DFT results

compound & symmetry & system & functional & remark & result \\
\hline
Ge & Fd-3m & Cl interstitial at the 90° Shockley partial dislocation, Burgers vector 1/6⟨112⟩, line along ⟨110⟩, glide plane (111), core structure: glide set, with the single-period reconstruction, one defect per 16.1 Å of line & HSE06 on r2SCAN geometries & the same calculation in r2SCAN missed its lab check in Si; the clean core has a lower form, which was corrected for; the core shifts or is rebuilt, so it depends on the defects' spacing; an electronic state is unsure; may include the metastable core's own relaxation & Eb to the dislocation (Eb > 0 attractive), EF − E_VBM = 0.04 eV 1.45 eV; Eb to the dislocation (Eb > 0 attractive), EF − E_VBM = 0.61 eV 2.25 eV \\
Ta4N5 & I4/m & bound C–vacancy pair, with the vacancy on the Ta site,, C coordinated to 1 N, host N in off-lattice positions & r2SCAN meta-GGA & not checked against measurements; a site further from the vacancy may bind it more & binding energy Eb between the vacancy and the C interstitial (zero-point vibrations omitted, positive if binding is favourable) -0.05 eV; interstitial C–vacancy binding energy including zero-point energy (positive = attractive) -0.06 eV \\
crystalline BAs (F-43m) containing 6.25 Sn_B impurities per hundred B sites (2.3×10²¹ cm⁻³) & - & periodically repeated neutral dopants, lattice constants fixed at the undoped r2SCAN values, no SOC & TASK on r2SCAN geometries & the same calculation in HSE06 missed its lab check; the Fermi level is uncertain & Fermi level position with respect to the valence band edge (EF − Ev) 1.779 eV \\
AlN & - & Ca-for-Al substitution neighboring a Ca-for-Al substitution (CaAl–CaAl), charge 0, spin 1, about C1 symmetry, nucleus: Ca with 5 N at 2.16 to 2.70 Å, part of the defect, 2.27 Å from the atom with the most spin & HSE06 hybrid DFT & the isotropic part lacks core polarization & A_iso(⁴³Ca) -5.80 MHz; anisotropic ⁴³Ca hyperfine constant b (A∥ = a + 2b) -4.33 MHz \\